| Formula | Space group | Method | Result |
|---|---|---|---|
| NbRuAu | Cmcm | r2SCAN | N(E$_F$) including spin-orbit coupling 0.43 per eV per atom |
| francium sodium mercury fluoride (Fr$_2$NaHgF$_6$) | Fm$\bar{3}$m | r2SCAN | plasma energy 0.68 eV; rms band velocity at the Fermi level 0.65 ×10⁵ m/s; ρ$_{0λ}$ product 79.3 ×10⁻¹⁶ Ω m²; transport spin polarization P$_t$ -100 % |
| Ba-Pd-Cu compound BaPd$_2$Cu$_3$ | P6/mmm | r2SCAN | CIELAB lightness L* 76; redness (a*) 2; b* coordinate in CIELAB colour space 0.00; C* 2 |
| cesium iridium bromide (Cs$_2$IrBr$_6$) | Fm$\bar{3}$m | r2SCAN+rVV10 | magnetization M 0.1 μB per atom |